With r2SCAN meta-GGA, we obtain for Hf3O5 in C2 a magnetization M of 0.00 μ_B/atom.
Calculations on InVTe3 in C2/c with r²SCAN+rVV10 (remark: the magnetic order is undecided) yield a magnetization M of 0.40 μ_B/atom.
With r2SCAN meta-GGA, we obtain for LiNbO3-type MgTiO3 in R3c a magnetization M of 0.00 μ_B/atom.
Calculations on wurtzite magnesium monoxide with r²SCAN+rVV10 yield a magnetization M of 0.00 μ_B/atom.